Simulation summary

At the HSE06 level, TlAgSe [Pnma] shows a calculated least direct gap of 1.22 eV.
At the HSE06 level, LiCdAlF6 [R-3] shows a calculated least direct gap of 7.23 eV.